{"compound": "reaction HCOOH* → HCO* + OH* on Ru(10-15) precovered with 0.6 cymene per nm²", "system": "1.69 nm² cell, cymene: p-cymene", "method": "RPBE//rev-vdW-DF2", "remark": "an adsorbed state may be short-lived; the search may have missed a lower arrangement of the layer", "reaction barrier measured from the adsorbed reactant [eV]": 0.53}
{"compound": "the reaction NH3* → NH2* + H* on Mo(110) precovered with 2.7 N(CH3)2 per nm²", "system": "1.12 nm² cell", "method": "optB88-vdW//rev-vdW-DF2", "remark": "the same calculation in rev-vdW-DF2 missed its lab check on clean surfaces' barriers", "reaction barrier measured from the adsorbed reactant [eV]": 0.62, "Ea,rev (from separately adsorbed products) [eV]": 1.70, "TS energy shift, covered minus clean surface, gas-referenced [eV]": 0.04}